Compound	Space group	Functional	Remark	Result
ordered Pt3In0.75Al0.25	P4/mmm	r²SCAN	-	3p-projected electron count per Al site in the occupied bands 2.1; band center ε_3p − EF of occupied Al states -5.01 eV
KMgAs	P4/nmm	r2SCAN+rVV10	-	modulus of rigidity (G) 20.4 GPa; E-modulus 50.6 GPa; Poisson coefficient 0.24; crystallographic density Dx 2.91 g/cc; bulk modulus 31.8 GPa; elastic anisotropy (universal index) 0.83
Au5Sc	C2/m	r²SCAN	-	3d-projected electron count per Sc site in the occupied bands 1.8; band center ε_3d − EF of occupied Sc states -3.10 eV; 5d-projected electron count per Au site in the occupied bands 9.7; band center ε_5d − EF of occupied Au states -4.66 eV
AgPt3Sr2Sb4	P-4m2	r²SCAN	-	total DOS at the Fermi energy calculated with SOC 0.32 per eV per atom
CsBiMnCl6	P312	r2SCAN+U+rVV10	-	average volume per atom 34 Å³/atom
GaO (gallium monoxide)	P41212	r²SCAN	-	bulk modulus 98.1 GPa
Cd3ZnF8	Pm-3m	r²SCAN	-	⟨q_Bader⟩(Cd) 1.53 e; ⟨q_Bader⟩(Zn) 1.55 e; ⟨q_Bader⟩(F) -0.77 e
NaLi3GeO4	I41/a	r²SCAN	-	4s-projected electron count per Ge site in the occupied bands 0.5; band center ε_4s − E_VBM of occupied Ge states -5.90 eV; 4p-projected electron count per Ge site in the occupied bands 1.0; band center ε_4p − E_VBM of occupied Ge states -3.16 eV; 2p-projected electron count per O site in the occupied bands 5.2; band center ε_2p − E_VBM of occupied O states -1.45 eV
H3OCl	R3m	r2SCAN+rVV10 shifted to the HSE06 gap	-	ordinary-ray index of refraction at a wavelength of 589 nm 1.66; RI at 589 nm (along c) 1.55
AgGe3Te4	Imm2	r2SCAN+rVV10	-	orbital-resolved DOS at EF for Ag 4d (eV⁻¹ per Ag atom) 0.21; orbital-resolved DOS at EF for Ge 4s (eV⁻¹ per Ge atom) 0.13; orbital-resolved DOS at EF for Ge 4p (eV⁻¹ per Ge atom) 0.14; orbital-resolved DOS at EF for Te 5s (eV⁻¹ per Te atom) 0.014; orbital-resolved DOS at EF for Te 5p (eV⁻¹ per Te atom) 0.47
Ga2Ir2ScLa	P-3m1	r²SCAN	-	ħω_p 4.50 eV; rms Fermi velocity ⟨v_F²⟩^(1/2) 4.53 ×10⁵ m/s; bulk resistivity × electron mean free path 11.8 ×10⁻¹⁶ Ω m²; smallest intraband plasma frequency 3.67 eV; maximum plasma energy ħω_p 4.86 eV; product of resistivity and electron mean free path along the most favourable axis 10.4 ×10⁻¹⁶ Ω m²
CuLaSe2	P2/m	r2SCAN+rVV10	-	me* (DOS) 0.53 m_0; CB effective density of states at 300 K 9.7e+18 cm^-3; energy distance from the lowest conduction band to the next 0.47 eV; hole eff. mass 0.91 m_0; hole density-of-states effective mass 1.0 m_0; 300 K effective density of valence-band states NV 2.7e+19 cm^-3
In3ZnLa	I4mm	r²SCAN	-	minimum zinc–indium bond distance d_min 2.55 angstrom; minimum lanthanum–indium bond distance d_min 3.50 angstrom
SnMoF5	C2/c	r2SCAN+U	-	average on-site plus induced spin moment μs per Mo 3 Bohr magnetons
CdLiFrPo2	I-4m2	r2SCAN+rVV10	-	calculated band gap Eg 1.1 eV
AlIn2La9	P4/mmm	r²SCAN	-	bulk elastic modulus 36 GPa
Sn2Pd6Te	P-62m	r²SCAN	-	modulus of rigidity (G) 35.7 GPa; E-modulus 98.4 GPa; Poisson coefficient 0.38; crystallographic density Dx 10.7 g/cc; bulk modulus 129 GPa; elastic anisotropy (universal index) 0.24
GaZnNi2	P4/mmm	r²SCAN	-	hyperbolic bandwidth 0.00 eV; average interband ε₂ between 800 and 2500 nm 11
InHg2Se	C2/m	r2SCAN+rVV10	-	orbital-resolved DOS at EF for Hg 5d (eV⁻¹ per Hg atom) 0.00; orbital-resolved DOS at EF for In 5s (eV⁻¹ per In atom) 0.001; orbital-resolved DOS at EF for In 5p (eV⁻¹ per In atom) 0.005; orbital-resolved DOS at EF for Se 4p (eV⁻¹ per Se atom) 0.006
La2YGaC	P4/mmm	r²SCAN	-	reflectivity (450 nm) 48 %; reflectivity (550 nm) 51 %; reflectivity (633 nm) 49 %; reflectivity (650 nm) 49 %
Na5KSe3	Cmcm	r2SCAN + spin-orbit coupling	-	SOC-induced valence-band spin splitting 0.00 meV; linear spin-splitting coefficient for holes 0.00 eV Å; conduction-band spin splitting Δc 0.00 meV; conduction band spin splitting parameter αc 0.00 eV Å
NaZnMoF6	P-31c	r2SCAN+U	-	calculated minimum direct band gap 4.17 eV
CsNaNbBr6	P-31c	HSE06	-	calculated band gap Eg 1.4 eV
InZn2Ca2	Immm	r²SCAN	-	formation energy -0.4 eV per atom
NbSeS	R3m	r2SCAN+rVV10	-	⟨q_Bader⟩(Nb) 1.63 e; ⟨q_Bader⟩(Se) -0.72 e; ⟨q_Bader⟩(S) -0.91 e
pyrochlore Rh2Y2O7	-	r²SCAN	-	⟨q_Bader⟩(Y) 2.26 e; ⟨q_Bader⟩(Rh) 1.67 e; ⟨q_Bader⟩(O) -1.12 e
CrV5	Cmmm	r²SCAN	-	average volume per atom 13 Å³/atom
Pd2YLiP2	P-3m1	r²SCAN	-	imaginary part of the interband dielectric function at 3 eV 6.6; imaginary part of the interband dielectric function at 5 eV 8.0
Au2Zn2Al	Pmmn	r²SCAN	metallic, and in good metals electrons carry most of the heat	Pugh's ductility index (B/G) 6.42; longitudinal sound velocity 3.48 km s⁻¹; sound velocity vT (shear mode) 1.25 km s⁻¹; Debye sound velocity vD 1.42 km s⁻¹; Debye temperature 164 K; κ_min 0.50 W m⁻¹ K⁻¹
CaMgBe2H8	P-3	HSE06	-	calculated band gap Eg 5.2 eV
Au2PdMg8	Immm	r²SCAN	-	density of states at the Fermi level 0.32 per eV per atom
TaTi3N	Pm-3m	r²SCAN	-	total DOS at the Fermi energy calculated with SOC 0.52 per eV per atom; cohesive energy including spin-orbit coupling 6.05 eV per atom